Computed values

Fe3Sr8N8 (C2/m) was studied in r2SCAN meta-GGA, where its density of electronic states at εF equals 0.19 per eV per atom.

Within r2SCAN meta-GGA, YIr2Al2 (I4/mmm) is found to have a ΔHf of -0.95 eV/atom.